Calculated properties

| formula | system | theory | remark | result |
|---|---|---|---|---|
| gaseous RhCl(PF3)2 | name: chlorobis(trifluorophosphine)rhodium | binary-encounter-Bethe (BEB) theory on G0W0 levels//ωB97X-D3(BJ) | not checked against measurements | maximum total ionisation cross section by electron impact 20.9 Å²; electron kinetic energy at the ionisation cross-section peak (E_peak) 94 eV |
| Al substituting for W at the coincidence interface of tetragonal WSi2(110) with Ta-terminated WC-type TaN(0001) | one solute atom per 0.71 nm², matched at 4:9 surface cells, rotated by 0.2°, TaN strained by 3.1% and 2.3% | PBEsol | the same calculation in r2SCAN missed its lab check; an idealized interface, with no sites tried inside the TaN; the conductor would break within itself first | solute-induced change in the work of separation per solute atom in the Rice-Wang model, solute on the TaN side after fracture (negative = embrittling) -0.55 eV |